First-principles data

Task: estimate the DFT-PBEsol result for ordered Sr₀.₅Ca₀.₅N₆ [F222].
Answer: G_VRH 21.15 GPa, E_Hill 54.87 GPa, maximum phonon frequency at Γ (simulation cell) 2170 cm^-1, ΔH_mix relative to SrN₆ (Fddd) and CaN₆ (Fddd) 1.893 meV atom⁻¹, Poisson's ratio (Voigt–Reuss–Hill average) 0.297 and polycrystalline longitudinal sound velocity 5.369 km/s

Q: What does EAM (force field) give for CoCu [Amm2]?
A: The G_VRH is 61.40 GPa, the E_Hill is 160.8 GPa, the Poisson's ratio (Voigt–Reuss–Hill average) is 0.310, the polycrystalline longitudinal sound velocity is 5.012 km/s, the shear sound speed (polycrystalline) is 2.631 km/s and the Debye temperature from elastic constants is 388.5 K.

Q: What does PET-OMAD-S (machine-learned potential) give for Al [Fm-3m]?
A: The G_VRH is 37.25 GPa, the E_Hill is 96.99 GPa, the elastic stiffness coefficient c11 is 122.0 GPa, the elastic stiffness coefficient c12 is 61.32 GPa, the elastic stiffness coefficient c44 is 42.71 GPa and the maximum phonon frequency at Γ (simulation cell) is 310.8 cm^-1.
When it is measured, the shear modulus is 25 GPa, the Young's modulus is 71 GPa (face-centered cubic), the C11 is 108 GPa (fcc), the C12 is 61.3 GPa (fcc) and the C44 is 28.2 GPa (fcc, single crystal).

Task: estimate the PET-OMat-S (machine-learned potential) result for HfAl₇ [Fm3̄m].
Answer: G_VRH 42.80 GPa, E_Hill 112.3 GPa, elastic stiffness coefficient c11 143.2 GPa, elastic stiffness coefficient c12 78.07 GPa, elastic stiffness coefficient c44 51.38 GPa and Poisson's ratio (Voigt–Reuss–Hill average) 0.312